Simulation summary

1. MgZrAl (10-10) surface (P-62m), film thickness 20.4 Å: DFT-LDA N(E) within ~0.2 eV of E<sub>F</sub> 0.740 states/eV per atom